{"compound": "InGaZnO₄ in the amorphous phase", "system": "Ga atom (bonded to 5 O; 3.88 Å from the defect) at an O vacancy (charge 0; the missing O was bonded to 1 In and 3 Zn; nearest metals In at 1.6 Å, Zn at 1.8 Å, Zn at 2.2 Å, Zn at 2.6 Å and In at 3.2 Å)", "method": "r²SCAN", "remark": "not checked against measurements; a learned potential made the glass; with the core hole its sign may differ", "initial-state contribution to the Ga 1s binding energy shift from the average over Ga atoms in the defect-free film [eV]": -0.30, "Ga 1s BE shift (initial state only, same atom, defective minus pristine) [eV]": -0.08}
{"compound": "glassy HfF₄", "system": "reaction HfI3* + F* + SiI4(g) → HfI4* + SiFI3(g) at a top Hf atom (originally bonded to 6 F), 1.39 nm² cell", "method": "r2SCAN+rVV10", "remark": "not checked against measurements; a state may be metastable; one site of one small amorphous model", "ΔE_rxn for the ligand-uptake step [eV]": 0.59}